First-principles data

- Ru + Xe system (two neutral atoms in free space), lowest electronic state found, spin-unrestricted: scalar-relativistic r²SCAN N↑ − N↓ at 1 Å separation 0.00, N↑ − N↓ at 1.1 Å separation 0.00, N↑ − N↓ at 1.2 Å separation 0.00, N↑ − N↓ at 1.3 Å separation 2, N↑ − N↓ at 1.4 Å separation 2, N↑ − N↓ at 1.5 Å separation 2
- quartz (silica) (space group P3_221), interstitial Fe (Fe_i), net spin 4 μB at charge 0 and 3 μB at charge -1: DD-r²SCAN (remark: such values missed their lab check) Franck–Condon relaxation energy in charge state 0 after a vertical transition from charge state -1 1.43 eV, Franck–Condon relaxation energy in charge state -1 after a vertical transition from charge state 0 1.15 eV
- Si(111), with one Cl on each top Si atom, after adsorbing 6.9 Cl per nm², removal of one surface atom as SiCl4(g), 1.15 nm² cell: rev-vdW-DF2//r²SCAN+rVV10 (remark: not checked against measurements; a rebuilt layer, which a real surface needn't reach; an upper bound) removal energy at the easiest site found, with any ligands taken from the surface 0.84 eV
- an adlayer of SiF on Si-terminated ZrSi2(021) (axes c < a < b), 0.92 nm² cell: rev-vdW-DF2 work function at a coverage of 1.1 per nm² 5.12 eV, mean Bader charge per adsorbate at 1.1 per nm² -0.27 e, work function at a coverage of 4.4 per nm² 5.73 eV, mean Bader charge per adsorbate at 4.4 per nm² -0.19 e, work function at a coverage of 6.6 per nm² 6.00 eV, mean Bader charge per adsorbate at 6.6 per nm² -0.22 e
- OH* dissociation into H* and O* on I-covered Ru(0001) (5.9 I atoms nm⁻²), 1.02 nm² cell: r²SCAN+rVV10//rev-vdW-DF2 (remark: not checked against measurements) reaction energy relative to isolated adsorbed species, without coadsorbate interactions -0.29 eV
- InGaZnO4 in a low-density amorphous state at 5.24 g/cm³, O atom (neighbours Ga at 1.84 Å (which has 4 O), Ga at 1.93 Å (5 O), In at 2.11 Å (5 O); 2.54 Å from the defect) at an O vacancy holding one H (charge +1; as H on metal; the missing O was bonded to 1 In, 1 Ga and 1 Zn; nearest metals Zn at 1.9 Å, In at 2.2 Å, Zn at 2.7 Å, Ga at 2.9 Å and In at 3.2 Å): LAK on r²SCAN geometries (remark: such values missed their lab check; a learned potential made the glass) electric quadrupole coupling constant C_Q of the O-17 nucleus 3.25 MHz, asymmetry parameter of the nuclear quadrupole interaction 0.18
- reaction CH* → C* + H* on Al-terminated θ-CuAl2(001): RPBE//rev-vdW-DF2 activation energy from the adsorbed reactant 2.26 eV
- SiO2/Si(001) stack (structure 3), Si atom (bonded to 1 O at 1.66 Å and 3 Si at 2.29 to 2.61 Å; 1.4 Å from the defect's centre; 0.9 Å into the Si from the interface) at an O vacancy (charge 0; 0.4 Å into the Si from the interface) in a stack: r²SCAN ΔSCF on HSE06 geometries (remark: atoms' shifts narrowly missed their lab check; one small model of the interface; the frozen core made Si's shifts 12% too large in test molecules) Si 2p binding energy minus its mean over interior atoms of the silicon without the defect 0.87 eV
- pseudomorphic Nb on bare TiN(111), ending in Ti: RPBE (remark: the same calculation in r2SCAN+rVV10 missed its lab check on wetting; the slab's magnetism may be an artefact) incremental formation energy per atom of layer 1 vs. unstrained bulk metal (negative values indicate wetting) 0.14 eV, formation energy per atom of monolayer 2 relative to the unstrained bulk metal 0.05 eV, formation energy per atom of monolayer 3 relative to the unstrained bulk metal 0.08 eV, change in surface energy on adding the first monolayer, relative to the bulk metal 0.29 J/m², cohesive energy per atom of the first monolayer on the substrate, including film–substrate bonding, vs. free atoms (positive = bound) 6.25 eV
- ligand dissociation Rh(CH3C(O)CHC(CH2)O)(C2H4)2* → Rh(C2H4)2* + CH3C(O)CHC(CH2)O* on the (211) facet of Rh: RPBE//rev-vdW-DF2 activation energy from the adsorbed reactant 0.71 eV
- monoclinic hafnium oxide, missing O atom (VO), charge -2, spin 1, on the O site with 4 Hf at a mean 2.20 Å, about C1 symmetry, nucleus: Hf with 6 O at 2.09 to 2.25 Å, 3.25 Å from the atom with the most spin: r²SCAN on HSE06 geometries (remark: the ground state is unsure) spin-up minus spin-down electron count in the atom's Voronoi cell 0.287 electrons
- the aqueous equilibrium [LaCl(H2O)7]²⁺ ⇌ [LaCl(OH)(H2O)6]⁺ + H⁺: ωB97M-V/SMD//B3LYP-D4 with 12 explicit outer waters (remark: this method missed its lab check; the method's mean absolute error on like measurements is 1.6 log units; a species may have a lower form) acid dissociation constant (pKa) at 25 °C 10.6, standard Gibbs free energy of reaction at 25 °C 60.5 kJ/mol